SG4 predicts that a (010)-oriented surface of monoclinic Sr5BaO6 (C2/m, no. 12) (thickness t = 11.0 Å) has an ionization energy of 2.94 eV.

mBEEF gives a (100)-oriented surface of orthorhombic Cu2SiS3 (Cmc21, no. 36) (thickness t = 10.8 Å) an ionization energy of 5.43 eV.

DFT-r2SCAN gives a (11-20)-oriented film of AlGa3PSb3 (thickness ≈ 8 Å, indices referred to the ordered cell, As substituted for the outermost Sb) an ionization energy of 5.35 eV.

vdW-DF3-opt2 gives a (001)-oriented surface of tetragonal silver orthosilicate (Ag4SiO4) (P42/n, no. 86) (thickness t = 9.3 Å) an ionization energy of 6.42 eV.

SCAN+rVV10 gives a (010)-oriented surface of orthorhombic AlGaSc3N5 (Imm2, no. 44) (thickness t = 8.8 Å) an ionization energy of 4.21 eV.

mTASK predicts that a neutral selenium antisite on the tellurium site (site 4 of 6) in a sheet of Bi5SbSe3Te6 (cell size N_atoms = 30) (remark: doubtful) has an ionization energy of 5.58 eV.

DFT-r2SCAN gives a (010)-oriented surface of monoclinic LuRb3F6 (C2/m, no. 12) (thickness t = 9.9 Å) an ionization energy of 6.73 eV.

DFT-HSE06 gives a (11-20) film of CsReCl6 (about 14 Å thick (on the ordered crystal's own axes)) an ionization energy of 7.20 eV.